DFT results

When Si substituting for Tl in AuTlS2 in P4/mbm (1 in 8) is calculated with DFT-LDA (remark: doubtful: it includes the strain energy of another functional's geometry), the substitution energy is 2.13 eV.

When the Ag_Mg defect in SrMg4Y3 in #123 (site fraction 1/16) is calculated with PET-OMat-S (machine-learned potential), the substitution energy is -0.35 eV.

When the As_Se defect (next to 3 Pt) in HfPtS2Se2 in #156 (site fraction 1/8) is calculated with r2SCAN+D3(BJ), the substitution energy is 0.96 eV.

We ran vdW-DF3-opt2 on the Au_Cu defect in NiAs-type SnCu in #194 (site fraction 1/16) (remark: doubtful: it includes the strain energy of another functional's geometry) and found that its substitution energy is -0.26 eV.

When the Se_P defect in MgZnSi2P4 in #82 (site fraction 1/16) is calculated with MACE-MPA-0 (machine-learned potential), the substitution energy is -0.03 eV.

We ran r2SCAN+SOC on the In_Sn defect in Zr3Sn in #221 (site fraction 1/8) (remark: doubtful: it includes the strain energy of another functional's geometry) and found that its substitution energy is 0.40 eV.

We ran N12 on the As_Se defect (8-fold site) in ZrSe2 in #129 (site fraction 1/16) (remark: doubtful: it relaxed to a cell whose proportions differ from the given one's by over 8%) and found that its substitution energy is 0.22 eV.

We ran OFR2 on Hf substituting for Zr in Zr2AuGe2 in P4/mbm (1 in 12) (remark: doubtful: it includes the strain energy of another functional's geometry) and found that its substitution energy is 0.42 eV.

When Cl substituting for Se (next to 1 In and 2 Sb) in Ba2InSbSe5 in P21 (1 in 20) is calculated with SevenNet-l3i5 (machine-learned potential), the substitution energy is -0.84 eV.

We ran BEEF-vdW on La substituting for Sr in SrIrZn2 in R3m (1 in 8) (remark: doubtful: it includes the strain energy of another functional's geometry) and found that its substitution energy is -0.57 eV.

We ran HSE06 hybrid DFT on Mg substituting for Sr in BaSr2Sc2O6 in I4/mmm (1 in 6) (remark: doubtful: it includes the strain energy of another functional's geometry) and found that its substitution energy is 1.85 eV.

We ran r2SCAN+rVV10 on the Hf_Ti defect in Ti2TaSn in #131 (site fraction 1/16) (remark: doubtful: it includes the strain energy of another functional's geometry) and found that its substitution energy is 0.18 eV.